DFT results

Compound; Space group; System; experiment; Functional; Vacuum work function [eV]
Cu2GeTe2S (010) surface; Imm2; -; -; DFT (r2SCAN); 4.92
Hf16AgC12S8 (001) surface; P2/m; -; -; DFT (r2SCAN); 6.50
WSi2; C2/m; (11-2) surface; WSi2 (I4/mmm): work function = 4.7 eV (300 K); DFT (r2SCAN); 4.44
Ti4NbOs (11-2) surface; C2/m; -; -; DFT (r2SCAN); 4.42
thorium disilicide (20-21) surface; P6/mmm; -; -; r2SCAN+rVV10; 3.96
PtIn (111) surface; Pm-3m; -; -; DFT (r2SCAN); 4.53
Ba2Sc3Sn2O2 (107) surface; I4/mmm; -; -; DFT (r2SCAN); 2.40
TiIrPt2 (212) surface; P4/mmm; -; -; DFT (r2SCAN); 4.76
Ta3NbRe4; I4/mmm; (314) surface; -; DFT (r2SCAN); 4.10
Zr2TiN; Immm; (001) surface; -; DFT (r2SCAN); 3.21
TiMo2B2; P4/mbm; (211) surface; -; DFT (r2SCAN); 4.05
Ba6RuPo2; Fm-3m; (111) surface; -; r2SCAN+rVV10; 2.33
Zr2SbSe6 (0001) surface; P-31m; -; -; r2SCAN+rVV10; 6.00
NaNbTe2; P21/m; (10-2) surface; -; r2SCAN+rVV10; 3.42
CeGeAsO6; P312; (2-1-11) surface; -; DFT (r2SCAN); 5.18
V9Mn8Fe2 (10-11) surface; R-3m; -; -; DFT (r2SCAN); 3.78
Ti5N2; C2/c; (310) surface; -; DFT (r2SCAN); 3.66
TiNb3S6 (201) surface; Pmma; -; -; r2SCAN+rVV10; 4.69
LaScGe (10-10) surface; P-62m; -; -; DFT (r2SCAN); 2.56
YNi2 (11-22) surface; P6/mmm; -; -; DFT (r2SCAN); 3.69
Ni3B; Pnma; (120) surface, no spin; -; DFT (r2SCAN); 4.79
Zr2GaSi3 (101) surface; Pmma; -; -; DFT (r2SCAN); 4.42
YNiSn3 (110) surface; Cmmm; spin-restricted; -; DFT (r2SCAN); 4.27
Rh15Pt8Sn5 (0001) surface; R-3m; -; -; DFT (r2SCAN); 4.99
VReSi4 (11-22) surface; P6_422; -; -; DFT (r2SCAN); 4.47
LaNi2Al3 (100) surface; Cmcm; spin-restricted; -; DFT (r2SCAN); 2.98
WCoP (012) surface; Pnma; spin-restricted; -; DFT (r2SCAN); 4.49
Sc2InGe2 (210) surface; P4/mbm; -; -; DFT (r2SCAN); 4.14
Ti8P9 (0001) surface; P-3m1; -; -; DFT (r2SCAN); 5.74
Hf2SbN (10-12) surface; P6_3/mmc; -; -; DFT (r2SCAN); 4.08
AuScW2N4 (10-14) surface; R-3m; -; -; DFT (r2SCAN); 4.67
CeCoGa (001) surface; C2/m; spin-restricted; -; DFT (PBEsol); 2.63